Calculated properties

| compound | symmetry | case | method | result |
|---|---|---|---|---|
| monoclinic PtTeSe4 | C2/m, #12 | niobium substituting for tellurium (Nb_Te) | r2SCAN+rVV10 with HSE06 band edges | (−1/+1) CTL above the VBM 0.27 eV; (−1/+1) CTL below the CBM 0.15 eV |
| rhombohedral Al3O3N | R-3m, #166 | aluminum antisite on the nitrogen site (Al_N) | r2SCAN with HSE06 band edges | (−1/0) CTL above the VBM 4.75 eV; (−1/0) CTL below the CBM 1.10 eV |